{"compound": "Al₃Hf₃C₅", "space_group": "P6₃/mmc, #194", "system": "(0001)-plane biaxial strain: +0.5%", "method": "PBEsol", "theoretical VBM–CBM gap [eV]": 0.0}
{"compound": "ordered NiGe₀.₅Si₀.₅", "space_group": "Pmn2₁, #31", "method": "PBE", "a-axis lattice constant [angstrom]": 3.391, "cell parameter along the b axis [angstrom]": 5.330, "cell length c [angstrom]": 5.742, "theoretical density [g/cm^3]": 6.979, "mean nearest-neighbor separation [angstrom]": 2.323, "shortest Ge nearest-neighbour distance [angstrom]": 2.367}
{"compound": "α′-V₂NaO₅", "system": "orthorhombic Pmmn starting cell", "method": "PBE", "highest spin magnetic moment among all atomic sites [μ_B]": 0.628}
{"compound": "Fe₂Se₃O₉", "space_group": "P6₃/m, #176", "method": "PBEsol", "remark": "not the ground state", "conduction-band effective mass [mₑ]": 1.71}
{"compound": "AuPdCoFe₃", "space_group": "Amm2, #38", "method": "r²SCAN", "D(E) averaged from about 0.2 eV below to about 0.2 eV above E_F [states/eV per atom]": 0.584, "spin polarization P close to the Fermi level [%]": -56.22, "highest spin magnetic moment among all atomic sites [μ_B]": 3.108}
{"compound": "TiGeO₄", "space_group": "Cmmm, #65", "method": "PBEsol", "theoretical lowest direct band-gap energy E_dir [eV]": 1.133}
{"compound": "AlGa₂AsSb₂", "space_group": "P3m1, #156", "method": "MACE-MPA-0 (machine-learned potential)", "Hill shear modulus [GPa]": 26.63, "polycrystalline Young's modulus (Hill) [GPa]": 68.49, "elastic modulus C11 [GPa]": 95.24, "elastic modulus C12 [GPa]": 34.91, "elastic modulus C13 [GPa]": 28.43, "elastic modulus C33 [GPa]": 106.4}
{"compound": "AlBNP", "space_group": "P6̄m2, #187", "system": "under an applied pressure of 2 GPa", "method": "PBE+D3(BJ)", "V/N [A^3/atom]": 14}